Simulation summary

[MACE-MPA-0 (machine-learned potential)] La2Cu2S5 [P42/m]: lowest zone-center optical phonon frequency (negative if imaginary) = 59.20 cm^-1
[MACE-MPA-0 (machine-learned potential)] Hf3W2C2N3 [R3m]: lowest zone-center optical phonon frequency (negative if imaginary) = 53.55 cm^-1
[MACE-MPA-0+D3(BJ) (machine-learned potential)] Sr2CaSnO [P4/mmm]: lowest zone-center optical phonon frequency (negative if imaginary) = 86.72 cm^-1
[HSE06] MoV2N [P4/nmm]: lowest zone-center optical phonon frequency (negative if imaginary) = 91.19 cm^-1
[SevenNet-0 (machine-learned potential)] Co3Pt2PdNi2 [Pmmm]: lowest zone-center optical phonon frequency (negative if imaginary) = 78.43 cm^-1
[PET-OMat-S (machine-learned potential)] HfFeCoIn [F-43m]: lowest zone-center optical phonon frequency (negative if imaginary) = 163.2 cm^-1
[PET-OMat-S (machine-learned potential)] Ag2SbGaTe4 [C2]: lowest zone-center optical phonon frequency (negative if imaginary) = 28.82 cm^-1
[PBEsol] Mg2HgZnS4 [R3m]: lowest zone-center optical phonon frequency (negative if imaginary) = 28.84 cm^-1
[PET-OMat-S (machine-learned potential)] Al4Ru2CoCu [Amm2]: lowest zone-center optical phonon frequency (negative if imaginary) = 146.4 cm^-1
[PBEsol] LiLuNiSn [F-43m]: lowest zone-center optical phonon frequency (negative if imaginary) = 153.2 cm^-1
[Stillinger-Weber (force field)] Cd3ZnS2Te2 [Pm]: lowest zone-center optical phonon frequency (negative if imaginary) = 70.70 cm^-1
[PET-OMat-S (machine-learned potential)] RbIn2GaI4 [P2/m]: lowest zone-center optical phonon frequency (negative if imaginary) = -31.48 cm^-1
[PET-OMat-S (machine-learned potential)] TiPd4Ge3 [I4/mmm]: lowest zone-center optical phonon frequency (negative if imaginary) = -57.56 cm^-1
[SevenNet-0 (machine-learned potential)] NbTi4N5 [I4/mmm]: lowest zone-center optical phonon frequency (negative if imaginary) = -42.47 cm^-1
[PET-MAD-S 1.6 (machine-learned potential)] Ti6IrCu [I4/mmm]: lowest zone-center optical phonon frequency (negative if imaginary) = 83.77 cm^-1
[SevenNet-0 (machine-learned potential)] Mn2IrAl2B2 [Cmmm] (remark: doubtful: it relaxed to a cell whose proportions differ from the given one's by over 8%): lowest zone-center optical phonon frequency (negative if imaginary) = -46.98 cm^-1
[PBEsol] Nb8Ni3Au [C2/m]: lowest zone-center optical phonon frequency (negative if imaginary) = 87.68 cm^-1
[GFN1-xTB (tight binding)] Si [C2/m], +3.6% biaxial strain in the (010) plane, other dimensions held: lowest zone-center optical phonon frequency (negative if imaginary) = 98.37 cm^-1
[PET-OMAD-S (machine-learned potential)] Tl4CdHgS4 [P2/m]: lowest zone-center optical phonon frequency (negative if imaginary) = 23.03 cm^-1
[PET-OMat-S (machine-learned potential)] Ba2SnBi2 [Cmc21]: lowest zone-center optical phonon frequency (negative if imaginary) = 26.22 cm^-1
[PBEsol] ScCuOS [R-3m]: lowest zone-center optical phonon frequency (negative if imaginary) = 105.7 cm^-1
[PBEsol] In6Al2O [Fm-3m]: lowest zone-center optical phonon frequency (negative if imaginary) = -41.18 cm^-1
[PBEsol] Pb3C [Cmme]: lowest zone-center optical phonon frequency (negative if imaginary) = -75.79 cm^-1
[MACE-MPA-0 (machine-learned potential)] Mg4Sn2STe5 [P3m1]: lowest zone-center optical phonon frequency (negative if imaginary) = 28.63 cm^-1